formula  functional  remark  result
PtSTe/ZrNBr van der Waals heterostructure  r2SCAN+rVV10  unreliable, as it has next to no gap  binding energy per unit area 13.5 meV/Å²; interlayer distance 3.73 Å; interface dipole Δ 0.0692 eV
MoSeTe/Bi₂Te₂S van der Waals heterostructure  HSE06 with r2SCAN's spin-orbit shift  unreliable, as it has next to no gap  calculated Eg(MoSeTe) 1.59 eV
antimonene/PtS₂ van der Waals heterostructure  r2SCAN+rVV10 with HSE06 band edges  this method failed a lab check: barrier for holes  band offset VBM(PtS₂) − VBM(antimonene) -1.84 eV
tetragonal BiOI(001)/rhombohedral Cs₂O(10-14) interface  r2SCAN+rVV10 with HSE06 band edges  -  band offset VBM(BiOI) − VBM(Cs₂O) -1.74 eV; band offset CBM(BiOI) − CBM(Cs₂O) -2.00 eV